Computed values

Crystal & System & Theory & Remark & O 1s core-level shift (CLS) from the mean O binding energy in the pristine film [eV] \\
\hline
InGaZnO$_{4}$ (amorphous, low density, 5.24 g/cm³) & O atom (of a hydroxyl; neighbours In at 2.12 Å (which has 5 O), Zn at 2.19 Å (5 O), In at 2.32 Å (5 O); H at 0.967 Å; 0.97 Å from the defect) at interstitial H (charge -1; as a hydroxyl; nearest metals Zn at 2.4 Å, In at 2.7 Å, Zn at 2.8 Å, In at 2.9 Å and In at 2.9 Å) & r2SCAN ΔSCF & a learned potential made the glass; it may ionize in a larger cell; metals trap two of the electrons, and in HSE06 such forms are almost never as stable as charge +1; without the cell's charged background, about 0.2 eV higher per unit of positive charge & 1.36 \\